Computed values

COSe (space group R3m), +1.5% (10-10) biaxial strain by r²SCAN+D3(BJ) -> energy relative to the unstrained cell 0.610 meV/atom, mean in-plane stress, positive in tension 0.256 GPa
Na2SeO4 (space group Cmcm), +1.5% strain along the [010] axis, no transverse cell relaxation by HSE06@PBE -> calculated band gap 5.45 eV
Ge2HfSiO8 (space group Pmmm) by vdW-DF3-opt2 -> volume 10.0 Å³ per atom
CTe2 (space group P42/mnm), under an applied pressure of 0.5 GPa by HSE06+D3 -> mean electron effective mass 0.57 electron masses
Ti-Ta-Cu compound Ti4TaCu5 (space group P4/mmm) by PBEsol (remark: doubtful: two programs disagree under PBEsol) -> extinction coefficient at 589 nm 2.884
Co2OS (space group Pmmn) by PBEsol -> density 6.810 g/cm³, mean distance to the nearest neighbour 1.975 Å, lattice constant a 2.986 Å, lattice constant b 3.901 Å, lattice constant c 6.948 Å, mean distance from the Co site to its first shell of neighbours 1.978 Å
C3H3N7O3 (space group P-1), -0.8% (100) biaxial strain by r²SCAN+D3(BJ) -> hole mass (harmonic mean over directions) 3.771 m_e, energy relative to the unstrained cell 0.136 meV/atom, mean in-plane stress, positive in tension -0.250 GPa
Tl2TeCl4Br2 (space group I4/mmm) by HSE06 -> calculated smallest direct gap 3.252 eV
Sn2In2Te5 (tin indium telluride) (space group P3m1), P3m1 ordering, 21% unlike pairs by r²SCAN+rVV10 -> formation energy -0.33 eV per atom
Cd6S5Te (space group R3) by r2SCAN -> volume 26.9 Å³ per atom
SnPt3Te8 (tin platinum telluride) (space group P2/m), -4.5% (010) biaxial strain by PBEsol (remark: doubtful: it relaxed to a cell whose proportions differ from the given one's by over 8%) -> density of states within about 0.4 eV of the Fermi level 0.374 states/eV per atom, energy relative to the unstrained cell 43.28 meV/atom, mean in-plane stress, positive in tension -6.702 GPa
chalcostibite CuSbS2 (space group Pnma), -2.4% uniaxial deformation along [010] by M06-2X -> calculated smallest direct gap 4.419 eV [expt.: unstrained CuSbS2 (Pnma): smallest direct gap = 1.6 eV (300 K, optical absorption)]
Co7Au2 (space group P-31m), on the lattice of Pd7Au2 by HSE06 -> calculated band gap 0.00 eV
CdZn3Te4 (cadmium zinc telluride) (space group I-42m) by r2SCAN -> elastic constant C33 65.99 GPa, elastic constant C44 29.82 GPa, Poisson's ratio (Hill average) 0.297, longitudinal speed of sound in a polycrystal 3.677 km/s, transverse speed of sound in a polycrystal 1.975 km/s, elastic Debye temperature 211.6 K
Ba2HfS4 (barium hafnium sulfide) (space group Pbam) by LDA (remark: doubtful: it includes the strain energy of another functional's geometry) -> formation energy -2.13 eV per atom
PbSiGe2 (space group Pmm2), -0.75% (001) biaxial strain by HSE06 -> energy relative to the unstrained cell 1.016 meV/atom, mean in-plane stress, positive in tension -0.834 GPa
Co-Ru-Ag-Cu compound Co3RuAg6Cu6 (space group Pm), +1% strain along the [100] axis, no transverse cell relaxation by r2SCAN (remark: doubtful) -> energy relative to the unstrained cell 0.943 meV/atom, uniaxial stress, positive in tension 2.195 GPa
Au9CuNi2 (space group Cmmm) by EAM (force field) -> volume 15.6 Å³ per atom
Mo-Fe-Pt compound MoFe2Pt3 (space group P4/mmm), -2.4% biaxial strain in (001), no Poisson relaxation by r2SCAN -> density of states within about 0.2 eV of the Fermi level 0.511 states/eV per atom, spin polarisation near the Fermi level -29.73 %, largest spin moment on one atom 3.278 μB
CaPt2ZnGe (space group P4/nmm) by HSE06 -> volume 18.6 Å³ per atom
Mn-Co-Tl compound MnCo5Tl6 (space group Cmmm) by r2SCAN (remark: doubtful: it relaxed to a cell whose proportions differ from the given one's by over 8%) -> net magnetic moment 1.03 μB per atom
MnPt3Pd (space group Imm2) by MACE-MPA-0 (machine-learned potential) (remark: not the ground state; without LO-TO splitting) -> highest zone-center phonon frequency 196 cm⁻¹
TaPd3 (space group Pmmn) by PBEsol -> elastic Debye temperature 331.8 K
IrAlO4 (iridium aluminum oxide) (space group I41md) by LAK -> density of states within about 0.4 eV of the Fermi level 0.291 states/eV per atom